DFT results

ωB97M-V//ωB97X-D3(BJ) gives gaseous SnH2(CF3) (name: dihydrido(trifluoromethyl)tin) a proportion of Sn 5p character in the vertically ionised molecular orbital of 66 %, a proportion of Sn 5s character in the vertically ionised molecular orbital of 13 %, a proportion of H 1s character in the vertically ionised molecular orbital of 8 %, a proportion of the orbital losing an electron on vertical ionization that is not described by the free atoms' occupied shells of 5 % and a root-mean-square radius of the orbital emptied on vertical ionisation of 1.8 angstrom. ωB97M-V//ωB97X-D3(BJ) gives gaseous SnMe2I (name: iododimethyltin) a proportion of Sn 5p character in the vertically ionised molecular orbital of 47 %, a proportion of Sn 5s character in the vertically ionised molecular orbital of 16 %, a proportion of I 5p character in the vertically ionised molecular orbital of 15 %, a proportion of C 2p character in the vertically ionised molecular orbital of 13 %, a proportion of H 1s character in the vertically ionised molecular orbital of 4 % and a root-mean-square radius of the orbital emptied on vertical ionisation of 2.1 angstrom. ωB97M-V//ωB97X-D3(BJ) gives gaseous Sn(OMe) (name: methoxotin) a proportion of Sn 5p character in the vertically ionised molecular orbital of 94 % and a root-mean-square radius of the orbital emptied on vertical ionisation of 1.9 angstrom. ωB97M-V//ωB97X-D3(BJ) predicts that gaseous SnMe2 (name: dimethyltin) has a proportion of Sn 5p character in the vertically ionised molecular orbital of 44 %, a proportion of C 2p character in the vertically ionised molecular orbital of 24 %, a proportion of Sn 5s character in the vertically ionised molecular orbital of 22 %, a proportion of H 1s character in the vertically ionised molecular orbital of 5 % and a root-mean-square radius of the orbital emptied on vertical ionisation of 1.9 angstrom.